Calculated properties

hexagonal Ti3Co2Al3 (space group P-62m, #189)
functional: EAM (force field)
remark: doubtful: it relaxed to a cell whose proportions differ from the given one's by over 8%
bulk modulus: 85 GPa

monoclinic Hg3Se2Te (space group Cc, #9), As(Te) center, 1 in 6
functional: r2SCAN
lattice constant a: 7.661 Å
lattice constant b: 13.35 Å
lattice constant c: 7.700 Å
mean distance from the doped site to its 4 nearest neighbours: 2.565 Å
change in volume per atom: -1.441 %

tetragonal MgZrAg (space group P4/nmm, #129)
functional: PBEsol
calculated band gap: 0.00 eV

monoclinic Al6AsSb5 (space group C2, #5), (100) facet, 6.4 Å film
functional: mBEEF
ionization energy: 5.53 eV

trigonal MgZn2S3 (space group P31m, #157), P(S) center (next to 4 Zn), 1 in 18
functional: LDA
remark: doubtful: it includes the strain energy of another functional's geometry
substitution energy: 2.86 eV

Ba5Ag2Sn (space group Fmmm)
functional: HISS
density of states within about 0.4 eV of the Fermi level: 0.717 states/eV per atom

rhombohedral Lu4SnGe3O14 (space group R-3m, #166)
functional: r2SCAN
electron effective mass: 0.32 electron masses

orthorhombic HfFe5B2 (space group Immm, #71)
functional: BLYP
density of states within about 0.4 eV of the Fermi level: 0.625 states/eV per atom
spin polarisation near the Fermi level: -19.63 %
largest spin moment on one atom: 2.068 μB

TiPdNi4 (space group F-43m), neutral Ti-on-Pd antisite, 24-atom cell
functional: r2SCAN+rVV10
density of states within about 0.4 eV of the Fermi level: 0.863 states/eV per atom

orthorhombic TaMo3Se8 (space group Pmm2, #25), P(Se) center (site 3 of 4), 1 in 16
functional: r2SCAN
remark: doubtful: the cells may differ in a second way, such as a distortion that only some of them made, so their differences needn't come from the stated change
density of states within about 0.4 eV of the Fermi level: 0.373 states/eV per atom

2H-BaNiO3 (space group P63/mmc)
functional: HSE06
calculated band gap: 3.33 eV

CuAlF6 (space group R-3), (11-20) surface, 7.3 Å film
functional: HSE06
ionization energy: 11.45 eV

cubic Co4GaSe8 (space group F-43m, #216), (001) facet, 15.0 Å film
functional: r2SCAN+rVV10
calculated band gap: 0.00 eV

trigonal Ni2CuIn2 (space group P3m1, #156), (11-20) facet, 8.4 Å film
functional: HSE06
density of states within about 0.2 eV of the Fermi level: 0.448 states/eV per atom

Ni3Fe (space group R-3m), (11-20) surface, 7.4 Å film
functional: HSE06
calculated band gap: 0.00 eV

tetragonal La3YIn4 (space group P4/mmm, #123), Ag(In) center (8-fold site), 1 in 16
functional: r2SCAN+SOC
density of states within about 0.4 eV of the Fermi level: 0.659 states/eV per atom

orthorhombic Mg4TiIn (space group Amm2, #38)
functional: SevenNet-l3i5 (machine-learned potential)
bulk modulus: 38 GPa

trigonal TaNb3V2C3 (space group P3m1, #156), neutral Vac(Nb) center (site 2 of 3), 36-atom cell
functional: HSE06
density of states within about 0.4 eV of the Fermi level: 0.337 states/eV per atom

CoO (space group P63mc)
functional: PBEsol
remark: not the ground state
magnetic moment: 0.57 μB per atom

MgRuCoSi (space group F-43m), (110) surface, 12.3 Å film
functional: HSE06
calculated band gap: 0.00 eV

orthorhombic Au3Al (space group Fmmm, #69)
functional: LDA
density of states within about 0.4 eV of the Fermi level: 0.281 states/eV per atom

tetragonal NbWMo6 (space group P4/mmm, #123), neutral V(Nb) center, 32-atom cell
functional: r2SCAN
density of states within about 0.4 eV of the Fermi level: 0.575 states/eV per atom

tetragonal Mg2ZnGa9 (space group P4/mmm, #123), Cd(Ga) center (site 3 of 4), 1 in 18
functional: HSE06
density of states within about 0.4 eV of the Fermi level: 0.304 states/eV per atom

rhombohedral Y4Rh2Au (space group R-3m, #166), (10-11) facet, 4.1 Å film
functional: HSE06
remark: doubtful: it includes the strain energy of another functional's geometry
surface energy: 1.06 J/m²